Simulation summary

decomposition of surface-bound CH3CH2C(O)CHCCC to surface-bound CH3CHC(O)CHCCC and hydrogen adatom on Ir(211)
functional: r2SCAN+rVV10//rev-vdW-DF2
remark: the same calculation in rev-vdW-DF2 missed its lab check
activation barrier relative to the adsorbed reactant: 0.51 eV

the gas-phase dissociation GaHMe⁻ → GaMe + H⁻
functional: ωB97M-V//ωB97X-D3(BJ)
remark: not checked against measurements
fragmentation energy at 0 K: 1.82 eV

gas-phase reaction Sb(OtBu)3 → Sb(OH)(OtBu)2 + Me2C=CH2
functional: ωB97M(2)//PBE0-D3(BJ)
remark: not checked against measurements
reaction enthalpy change, ΔH_rxn (298 K): 63.2 kJ/mol

amorphous In-Ga-Zn-O (In:Ga:Zn = 1:2:1), O atom (bonded to 1 In, 1 Ga and 1 Zn; 3.29 Å from the defect) at an O vacancy holding one H (charge -1; as H on metal; the missing O was bonded to 1 In, 1 Ga and 1 Zn; nearest metals Ga at 1.7 Å, In at 2.1 Å, Zn at 2.5 Å, Ga at 2.9 Å and Ga at 3.1 Å)
functional: r²SCAN
remark: such values missed their lab check; a learned potential made the glass; it may ionize in a larger cell; metals trap two of the electrons, and in HSE06 such forms are almost never as stable as charge +1
nuclear quadrupole coupling constant C_Q of ¹⁷O: 5.42 MHz
ηQ: 0.61

HfZrO4 [Pc], Y on Hf's site next to a vacancy of O, polar orthorhombic phase, Hf and Zr in alternate (001) planes, charge +1, on the O site with 2 Hf at 2.04 to 2.13 Å and 1 Zr at 2.17 Å, atom: Y with 7 O at 2.18 to 2.89 Å, part of the defect
functional: PBEsol ΔSCF on r2SCAN geometries
remark: such values missed their lab check, which had only other elements
Y 3d core-level binding energy shift relative to substitutional Y on the Hf site in charge state -1: 0.75 eV

Si3Ge (P-4m2 phase) in which phosphorus substitutes for 2.08% of the silicon (7.5×10²⁰ P atoms per cubic centimeter), ordered alloy, periodic array of neutral dopants, site beside 4 Si, at the undoped r2SCAN lattice, site symmetry -42m, no spin-orbit coupling
functional: HSE06 on r2SCAN geometries
remark: not checked against measurements; another form is close in energy, and other methods may prefer it; the sampled k-points may miss some valleys
electron Fermi energy (EF − Ec) with the donors replaced by host atoms and their electrons compensated by jellium: 0.409 eV

single Pd adatom on suspended monolayer 1H (trigonal prismatic) MoS2 with one Mo site occupied by Re
functional: RPBE on r2SCAN+rVV10 geometries
remark: the same calculation in r2SCAN+rVV10 missed its lab check
E_sheet + E_free atom − E_sheet+atom at the most stable site: 1.54 eV
relative energy of the permeation transition state (reference: isolated atom): 3.52 eV
energy at the most stable site relative to an adatom on the pristine sheet: -0.02 eV
ETS for penetration vs. adatom on the pristine sheet: 5.04 eV

single Ru adatom on the Cu(100) surface whose outermost layer is one-quarter Cr
functional: transition-state theory on RPBE with PBEsol's prefactor
remark: not checked against measurements; functionals disagree on its spin; the added element's arrangement is assumed; the prefactor is assumed, and may be tenfold off
exchange rate per path with a surface atom at 25 °C: 0.38 s⁻¹
exchange rate per path with a surface atom at 100 °C: 160 s⁻¹
exchange rate per path with a surface atom at 250 °C: 160000 s⁻¹
exchange rate per path with a surface atom at 400 °C: 7.1e+06 s⁻¹

pristine (0001) facet of β-phase Si3N4, surface Si atom (bonded to 3 N, and to N of the adsorbate; 0.1 Å below the adsorbate-free surface's top heavy atom) beside the adsorbed product of the step SiMe3(NMe2) → SiMe3* + NMe2*, coverage 0.67 × 10¹⁴ cm⁻²
functional: HSE06 ΔSCF on r2SCAN+rVV10 geometries
remark: its lab check passed, but had no case like this; the surface is metastable, as it has a lower form; the product may have lower forms
Si 2p3/2 BE (vs. E_vac of the adsorbate-free surface, one-point calibration to experiment): 107.22 eV
Si 2p3/2 binding energy shift relative to the substrate peak: 0.41 eV

W substituting for In, with extra H, close to the interface of amorphous Al2O3 with bixbyite-type In2O3(001), site in bixbyite In2O3, depth 6.6 Å, origin at interface 1
functional: r²SCAN
remark: one site in one model; the passivant doesn't stay bonded at the defect; not checked against measurements
binding energy of H relative to a free H atom (positive if bound), charge state +3 before and after binding: 2.19 eV
binding energy of H relative to a free H atom (positive if bound), charge state +2 before and after binding: 1.70 eV

the aqueous cleavage of the Si-N bond of Si(NH2)2F-NHSiH3 (a cluster model of silicon nitride) by water, 6 further explicit waters, in pure water, associative path
functional: ωB97M-V/SMD//B3LYP-D4
remark: this method missed its lab check
ΔG of adduct intermediate IM4 with respect to the separate reactants at 25 °C: 21.0 kJ/mol
relative free energy ΔG of the adduct IM5 at 25 °C (separated reactants taken as zero): 5.7 kJ/mol
ΔG‡ of the Si-N bond-breaking transition state TS6 with respect to the separated reactants at 25 °C: 13.0 kJ/mol
G_rel of the product complex (25 °C, reference: infinitely separated reactants): -48.2 kJ/mol

bare Ru(0001), C atom (bonded to 3 H and N; one of 2 alike) of intact adsorbed SiMe3(NMe2), coverage 0.99 per nm²
functional: PBEsol ΔSCF on r2SCAN+rVV10 geometries
remark: its lab check passed, but had no case like this
C 1s BE (vs. EF, one-point calibration to experiment): 285.38 eV

α-quartz silicon dioxide [P3221], Al_Si–B_Si, charge -1, spin 1/2, about C1 symmetry, nucleus: O with 1 B at 1.44 Å and 1 Si at 1.60 Å, 2.3 Å from the atom with the most spin
functional: PBEsol on HSE06 geometries
remark: HSE06, which gave the structure, may spread the hole too far
isotropic part of the ¹⁷O hyperfine tensor: -14.1 MHz
oxygen-17 anisotropic hyperfine constant b, defined by A∥ = a + 2b: -22.0 MHz
¹⁷O CQ: -4.97 MHz
spin-up minus spin-down electron count in the atom's Voronoi cell: 0.135 electrons

sodium interstitial in amorphous TeO2, εF = Eg/2, referenced to the VBM
functional: DD-PBE0 on r2SCAN geometries
remark: not checked against measurements; a learned potential made the glass
lowest-energy charge state: 1 e

4H-carborundum [P63mc], F_C–V_C, 4H, q = +3, sites: C (4 Si at 1.89 Å) and C (4 Si at 1.88–1.90 Å)
functional: r²SCAN
remark: such values missed their lab check
initial-state ΔEB(C 1s) w.r.t. perfect crystal (one atom at r = 4.4 Å from defect center, higher-valued of 2 site types at this r): 1.33 eV
initial-state C 1s core-level shift ΔEB with respect to the perfect crystal for the atom at 4.6 Å from the defect centre: 1.09 eV

amorphous In-Ga-Zn oxide (In:Ga:Zn = 3:1:2), O atom (bonded to 4 In; 3.68 Å from the defect) at an O vacancy holding one H (charge +1; as H on metal; the missing O was bonded to 3 In; nearest metals In at 2.0 Å, In at 2.0 Å, In at 2.2 Å, Ga at 3.5 Å and Zn at 3.7 Å)
functional: r²SCAN
remark: not checked against measurements; a learned potential made the glass; without the cell's charged background, about 0.2 eV higher per unit of positive charge; with the core hole its sign may differ
initial-state ΔBE(O 1s) vs. the O mean in the defect-free film: 0.07 eV
initial-state contribution to the O 1s binding energy shift, referenced to the same atom with no defect present: 0.04 eV

NiAs-type PtBi [P63/mmc], r2SCAN structure
functional: r2SCAN with spin–orbit coupling + Boltzmann transport with a constant mean free path
remark: the same calculation in r2SCAN missed its lab check
single-band carrier concentration at 295 K from the absolute value of the mean RH: 4.62 ×10²² cm⁻³
Hall mobility per nanometre of carrier mean free path (T = 295 K): 1.24 cm²/Vs

Cl-covered Si(111), reaction GeH4(g) + Cl* → H* + GeH3Cl(g) (exchange with a surface group; the two bonds swap partners) at a surface Si atom, 1.15 nm² slab cell
functional: HSE06-D3(BJ)//r2SCAN+rVV10 with a CCSD(T) cluster correction
remark: not checked against measurements
transition-state energy relative to the adsorbed state: 2.43 eV
TS energy vs. separated reactants: 2.25 eV
reverse barrier from the adsorbed products: 2.31 eV
overall energy barrier including desorption (largest rise from any state to a later one): 2.43 eV

near-interface regular oxygen atom, a-HfO2 on a-InGaZn4O7, 1.0 Å into the amorphous HfO2 from interface 1, total charge +1, reaction: O-H → H on another O, sought towards the channel's middle
functional: r2SCAN + harmonic transition-state theory
remark: one path at one site in one model; only H's modes are counted, with one too many at the saddle; no tunnelling; not checked against measurements
ratio of forward rate constants for H and D, kf(H)/kf(D), at 125 °C: 2.4
ratio of forward rate constants for H and D, kf(H)/kf(D), at 400 °C: 1.6
reverse H/D kinetic isotope effect at 125 °C: 2.3
reverse H/D kinetic isotope effect at 400 °C: 1.5

amorphous HfO2 bearing 6.7 OH groups per square nanometer, O atom (in C2F3O2; bonded to C, and to Hf of the surface; one of 2 alike) of reacted CF3COOH (split into C2F3O2 (on Hf) and H (on O)), coverage 0.84 × 10¹⁴ cm⁻²
functional: HSE06 ΔSCF on r2SCAN+rVV10 geometries
remark: not checked against measurements; one small patch, and a learned potential made the glass; other products may be lower
O 1s binding energy shift relative to O bonded to C in gas-phase CF3COOH: -2.64 eV

reaction CCN* → CN* + C* on the Si-terminated tetragonal WSi2(112) surface
functional: harmonic transition-state theory on r2SCAN+rVV10//rev-vdW-DF2
remark: the same calculation in rev-vdW-DF2 missed its lab check on barriers
lg(k_fwd/s⁻¹) at 200 °C: -6.0
lg(k_fwd/s⁻¹) at 300 °C: -2.6
lg(k_fwd/s⁻¹) at 400 °C: -0.1

AlN (wurtzite), Gd content 41.7% of cation sites, zero stress, one Al28Gd20N48 special quasirandom structure (SQS)
functional: LDA
remark: not checked against measurements
unit-cell parameter a: 3.392 Å
c-axis lattice constant: 5.231 Å

bixbyite indium sesquioxide [Ia-3], point defect Se_O, lowest-energy configuration for each charge state
functional: r²SCAN
remark: not checked against measurements
defect relaxation volume for q = 0: 18.0 Å3
lower bound over defect orientations of the formation energy change per unit tensile biaxial strain in the (001) plane, defect charge 0: -222 meV/%
upper bound over defect orientations of the formation energy change per unit tensile biaxial strain in the (001) plane, defect charge 0: -142 meV/%
strain derivative of the defect formation energy for uniaxial stress along [110] (tensile strain positive), charge state 0, minimum over defect orientations: -130 meV/%
dE_f/dε for uniaxial stress ∥ [110] (ε > 0 in tension, q = 0, max. over orientations): -11 meV/%

polar orthorhombic (Pca21) ZrO2, (101) film at +2% biaxial strain
functional: r2SCAN+rVV10
mean Z* of Zr: 5.38 e
mean Z* of O: -2.69 e

CH3C(CH3)N on Co/Si-terminated CoSi(100)
functional: rev-vdW-DF2
minimum bond length from adsorbed-species nitrogen to surface silicon: 1.79 Å
minimum bond length from adsorbed-species nitrogen to surface cobalt: 1.95 Å
internal C-C bond length of the adsorbate: 1.50 Å
carbon–nitrogen bond length in the adsorbate: 1.29 Å

polar orthorhombic (Pca21) ZrO2 with Ca on 3.12% of the cation sites and compensating vacancies on 1.56% of the O sites, (111) film at 0% biaxial strain, one quasi-random Zr31CaO63 cell, uniform polarization reversal with oxygen crossing the cation planes, through Pbcm
functional: r²SCAN
remark: not checked against measurements
transition-state energy for polarization switching, relative to the initial polar state: 144.0 meV per formula unit
relative energy of the reversed state (initial state = 0, dopants not redistributed): 0.0 meV per formula unit
half of the polarisation reversal 2P_s along the c-axis: 66.6 μC cm⁻²

SiH3SiH2 adsorbed on Si-terminated C54-TiSi2(111)
functional: rev-vdW-DF2
net charge of the adsorbed species by Bader analysis: -0.09 e
ΔWF on adsorption, 1.36 nm² per adsorbate: -0.20 eV
harmonic ν_max of the adsorbate: 2160 cm⁻¹

amorphous In-Ga-Zn oxide (In:Ga:Zn = 3:1:1), O atom (bonded to 3 In and 1 Ga at 2.01 to 2.27 Å), defect-free, quenched sample 3
functional: LAK on r2SCAN geometries
remark: such values missed their lab check; a learned potential made the glass
nuclear quadrupole coupling constant C_Q of ¹⁷O: 2.72 MHz

thermal ALD of RhSi on Si-terminated MnP-type RhSi(011) (axes b < a < c) from Rh(acac)(CO)2, then SiHCl3, then H2, doses: 10 Pa for 2 s then 100 Pa for 10 s then 100 Pa for 10 s, with 5 s purges, acac: acetylacetonate
functional: a mean-field microkinetic model on r2SCAN+rVV10//rev-vdW-DF2 (worse than guessing on published processes)
remark: this model missed its lab check; growth from the precursor alone may be false; the precursor already loosens a ligand as it lands; the model has no sink for the precursor's carbon, so any that stays limits growth; some by-products' volatility is assumed; self-limited growth, off the film's composition, with solid SiO2 favoured; the amount may depend on the film's assumed reach
net areal density of Rh atoms added per cycle at 400 °C: 5.1 atoms/nm²
net areal density of Si atoms added per cycle at 400 °C: 3.1 atoms/nm²

gas-phase reaction Nb(O)Me3 → Nb(O)Me2 + Me
functional: a collision-limit estimate on ωB97M-V//PBE0-D3(BJ)
remark: not checked against measurements; a structure keeps a stray imaginary mode
log10 k∞ (s⁻¹), upper bound, 200 °C: -15.5
log10 k∞ (s⁻¹), upper bound, 300 °C: -9.6
log10 k∞ (s⁻¹), upper bound, 400 °C: -5.5

phosphosilicate glass (PSG) with P:Si = 1:8 (Si32P4O74 model), reaction Si-O + H2 → Si-H + H-O of one molecule with one Si-O bond, site selected as typical, Si–O distance 1.62 Å, first shell of 4 O for the attacked Si and 2 Si for the leaving O, Si–O–Si = 148°
functional: r2SCAN on r2SCAN+rVV10 geometries
remark: barely checked against measurements; the glass is a bond-switching model; probably about 0.2 eV too low, to judge by coupled cluster on molecules
TS energy (relative to the isolated molecule and bare glass): 2.84 eV
Ea (from the molecule's lowest state next to the bond): 2.68 eV

H_i in a-InGaZnO4 (quench rate 270 K/ps), Fermi energy at EC, chemical potential set by ½H2
functional: HSE06 (relaxed in HSE06)
remark: a learned potential made the glass; the activation energy is too high, to judge by measurements
σ(E_f,min + Em,LR) over samples, q = +1: 0.13 eV